Hf(OEt)4 adsorbed on Si(100)-(2×1), with one OH and one H on each dimer, and every OH on the same side of the row, associative (non-dissociative) adsorption at 0.42 nm⁻² | RPBE-D3//r2SCAN+rVV10 (remark: not checked against measurements; partly dissociated, with a bond stretched by over 18%; counts from the monomer, though the vapour can be largely dimers; a bond of the surface opens) | adsorption energy, defined as E(adsorbate/surface) − E(surface) − E(free adsorbate) -1.07 eV
adsorbed SiH4 on β-Si3N4(0001) with surface densities of 6.0 nm⁻² OH and 6.0 nm⁻² NH, associative (non-dissociative) adsorption at 0.67 nm⁻² | RPA+rSE@PBEsol//r2SCAN+rVV10 (remark: not checked against measurements; the surface is metastable, as it has a lower form) | adsorption energy, defined as E(adsorbate/surface) − E(surface) − E(free adsorbate) -0.26 eV
SiH4 on N(CH3)2-precovered Mo(110) (4.5 N(CH3)2/nm²), surface cell area 1.12 nm² | rev-vdW-DF2 (remark: this method missed its lab check on clean surfaces; the layer rearranges into a higher form than its reference, and a lower one may exist; an adsorbed state may be short-lived; it may split as it lands) | energy of adsorption (negative = exothermic) -1.00 eV | change in adsorption energy relative to the clean surface (positive = weaker binding) 1.45 eV
B2H6 on clean monoclinic HfO2(-111), associative (non-dissociative) adsorption at 0.76 nm⁻² | rev-vdW-DF2//r2SCAN+rVV10 (remark: not checked against measurements; at best metastable, as a reacted form is lower in r2SCAN+rVV10) | adsorption energy, defined as E(adsorbate/surface) − E(surface) − E(free adsorbate) -0.52 eV
H2O adsorption on the bare alpha-quartz SiO2(0001) slab capped by siloxane bridges, associative (non-dissociative) adsorption at 0.70 nm⁻² | r2SCAN+rVV10 (remark: not checked against measurements) | adsorption energy, defined as E(adsorbate/surface) − E(surface) − E(free adsorbate) -0.20 eV
RuCp2 adsorbed on hydroxylated anatase TiO2(001), with 4.7 terminal OH per nm², associative (non-dissociative) adsorption at 0.78 nm⁻² | ωB97M-V//r2SCAN+rVV10 (remark: not checked against measurements; the real surface's reconstruction is left out) | adsorption energy, defined as E(adsorbate/surface) − E(surface) − E(free adsorbate) -0.76 eV
ZnMe2 adsorbed on amorphous Al2O3 with 7.2 OH per nm², associative (non-dissociative) adsorption at 0.90 nm⁻² | ωB97M-V//r2SCAN+rVV10 (remark: not checked against measurements; one small patch, and a learned potential made the glass; the surface is metastable, as it has a lower form) | adsorption energy, defined as E(adsorbate/surface) − E(surface) − E(free adsorbate) -0.91 eV
HCOOH adsorbed on Ru(10-15) precovered with 0.6 cymene per nm², 1.69 nm² cell, cymene: p-cymene | rev-vdW-DF2 (remark: this method missed its lab check on clean surfaces; an adsorbed state may be short-lived; the search may have missed a lower arrangement of the layer) | energy of adsorption (negative = exothermic) -1.37 eV
W(CO)6 adsorbed on TiN(111), with a full layer of O in the places of the next N, coverage 1.08 per nm², intact | r2SCAN+rVV10 (remark: not checked against measurements; an idealized termination) | adsorption energy, defined as E(adsorbate/surface) − E(surface) − E(free adsorbate) -0.47 eV